Simulation summary

formula & symmetry & system & method & average outward displacement of the defect's nearest neighbors [Å] & greatest distance moved by any host atom [Å] \\
\hline
NbTaCN & P3m1, no. 156 & neutral point defect C_N, 36-atom cell & PBEsol & 0.022 & 0.908 \\
ordered In0.5Al0.5Sb & P-4m2, no. 115 & neutral point defect V_Sb, under +1% of biaxial strain in the (001) plane, 32-atom cell & PBEsol & -0.206 & 0.725 \\
ordered GeS0.5Se1.5 & C2, no. 5 & neutral point defect S_Se (site 2 of 2), 48-atom cell & r2SCAN & -0.042 & 0.075 \\
B2 RuZr & - & neutral point defect V_Ru, 32-atom cell & PBE & -0.048 & 0.048 \\
Ga4FeAgSe8 & C2, no. 5 & neutral point defect V_Se (site 2 of 4), 28-atom cell & PBE & 0.692 & 0.710 \\
ordered Zn0.5Cd0.5Te & I-42d, no. 122 & neutral point defect V_Cd, 32-atom cell & PBEsol & -0.234 & 0.242 \\
Si3CGe2 & Cm & neutral C vacancy, 30-atom cell & PBE & -0.103 & 0.559 \\
In4GaSb5 & I-4 & neutral In vacancy, 30-atom cell & PBE & -0.368 & 0.471 \\
Al2GaPAs2 & P3m1, no. 156 & neutral point defect Al_Ga, 24-atom cell & PBEsol & 0.002 & 0.007 \\
Mo2WSi6 & C222, no. 21 & neutral point defect V_W, 36-atom cell & r2SCAN & -0.074 & 0.122 \\
Zn4Sr3Sb4 & C2/m, no. 12 & neutral point defect V_Zn, 33-atom cell & PBEsol & 0.022 & 0.485 \\
CsCl-type LuMg & - & neutral point defect V_Lu, 32-atom cell & r2SCAN & -0.141 & 0.141 \\